Simulation summary

We ran r2SCAN+rVV10, with independent particles on Pd4BiAs3 (#44) and found that its film extinction coefficient at 193 nm is 1.94, its n_film(193 nm) is 1.27 and its thickness needed to block 193 nm light to OD 3 is 57 nm.